O₈ScTa₂V in Imm2
functional: GGA-PBEsol
remark: doubtful
density of states within about 0.4 eV of the Fermi level: 0.276 states/eV per atom
spin polarisation near the Fermi level: 99.19 %

MoSeTe in P3m1, sheet, 4 layers
functional: PET-OMat-S+D3(BJ) (machine-learned potential)
cleavage energy: 0.63 J/m²

3R-molybdenum diselenide, two-dimensional structure, thickness of 2 layers
functional: r2SCAN+D3(BJ)
electron effective mass: 0.52 electron masses

IrPtAu2 in P-6m2, (11-20) surface, 5.5 Å film
functional: LDA
work function: 5.58 eV